With r2SCAN+D4, we obtain for LaTeBr (#129) a weight loss as bromine in the first decomposition step of 23.1 %.